Compound, Symmetry, Method, Asymmetry η of the gradient at K, Quadrupole coupling of ³⁹K [MHz]
ZrK2F6, P-62m, r2SCAN+rVV10, 0.00, 4.53
ZrK2H6, P-62m, r2SCAN+rVV10, 0.00, 4.09
rhombohedral Sn2K2O3, R-3m, r2SCAN+rVV10, 0.00, 4.97